First-principles data

formula, symmetry, system, method, remark, result, expt.
RbNaAuAs, #40, -, EV93, -, mean electronic dielectric constant ε_∞ 7.666; n_∞ (orientational average) 2.769, -
BaCdOPo, #186, -, DFT-PBEsol, doubtful: two programs disagree under PBEsol, mean electronic dielectric constant ε_∞ 7.714; n_∞ (orientational average) 2.777, -
Cs2AuAs, #63, +1.5% biaxial strain in the (001) plane, DFT-PBEsol, doubtful, mean electronic dielectric constant ε_∞ 7.567; n_∞ (orientational average) 2.751, -
Mg2HfO4, C2/m, -, N12, -, mean electronic dielectric constant ε_∞ 3.248; n_∞ (orientational average) 1.802, -
ordered Ba0.5Sr0.5SnN2, #82, +1% uniaxial strain along [110], AM05, doubtful, mean electronic dielectric constant ε_∞ 6.632; n_∞ (orientational average) 2.575, -
BaLa2HfO6, R3, -, r²SCAN+D3(BJ), -, mean electronic dielectric constant ε_∞ 4.071; n_∞ (orientational average) 2.018; linear birefringence (e-ray index minus o-ray index) -0.065, -
BaCu2TiS3Se, P1, -, DFT-PBEsol, doubtful, mean electronic dielectric constant ε_∞ 8.625; n_∞ (orientational average) 2.937, -
Be4Si3CN8, #5, -, AM05, -, mean electronic dielectric constant ε_∞ 4.562; n_∞ (orientational average) 2.136, -
CuAlSTe, #9, "+3% biaxial strain in the (001) plane, other dimensions held", DFT-PBEsol, doubtful, mean electronic dielectric constant ε_∞ 8.922; n_∞ (orientational average) 2.987, -
AgCd2InS4, #121, -1.5% biaxial strain in the (001) plane, DFT-PBEsol, doubtful, mean electronic dielectric constant ε_∞ 7.483; n_∞ (orientational average) 2.736, -
InB3N4, #8, -, DFT-PBEsol, doubtful, mean electronic dielectric constant ε_∞ 6.921; n_∞ (orientational average) 2.631, -
KMgCuSe2, #13, at 2 GPa, HLE16, -, mean electronic dielectric constant ε_∞ 3.871; n_∞ (orientational average) 1.967, -
NaLi2AgHfS4, #111, -, r²SCAN+D3(BJ), -, mean electronic dielectric constant ε_∞ 3.703; n_∞ (orientational average) 1.924; linear birefringence (e-ray index minus o-ray index) 0.164, -
Al3PAsSb, Cm, -, DFT-PBEsol, doubtful, mean electronic dielectric constant ε_∞ 10.16; n_∞ (orientational average) 3.187, -
SrMg2Hf2O7, #139, -, r²SCAN+D3(BJ), -, mean electronic dielectric constant ε_∞ 3.797; n_∞ (orientational average) 1.949; linear birefringence (e-ray index minus o-ray index) -0.041, -
TlGaAl3As5, #44, -, DFT (r2SCAN), doubtful, mean electronic dielectric constant ε_∞ 10.88; n_∞ (orientational average) 3.298, -
Au3TaSSe3, R3m, -, HLE16, -, mean electronic dielectric constant ε_∞ 5.576; n_∞ (orientational average) 2.361, -
La4Se3O4, #38, -0.8% biaxial strain in the (010) plane, DFT-PBEsol, "doubtful: the k-mesh, or the interpolation on it, may be too coarse", mean electronic dielectric constant ε_∞ 10.98, -
Sr2Ta2O7, Cmcm, at 20 GPa, EV93, -, mean electronic dielectric constant ε_∞ 4.466; n_∞ (orientational average) 2.113, -
Ag2BrCl, Cmmm, -, AM05, doubtful, mean electronic dielectric constant ε_∞ 4.181; n_∞ (orientational average) 2.045, -
Ba3La4O9, #146, -, r²SCAN+D3(BJ)-ATM, -, mean electronic dielectric constant ε_∞ 3.965; n_∞ (orientational average) 1.991; linear birefringence (e-ray index minus o-ray index) -0.014, -
cubic spinel zinc germanate, -, -, DFT (LDA), -, mean electronic dielectric constant ε_∞ 4.527; n_∞ (orientational average) 2.128; linear birefringence (e-ray index minus o-ray index) 0.000, "Zn2GeO4 (R-3): refractive index 1.802 (at 589 nm, greatest principal value)"
KNa5H4F2, Cmmm, -, DFT-PBEsol, -, mean electronic dielectric constant ε_∞ 2.720; n_∞ (orientational average) 1.649, -
RbNaZnS2, #15, -, r²SCAN+D3(BJ), -, mean electronic dielectric constant ε_∞ 3.714; n_∞ (orientational average) 1.927, -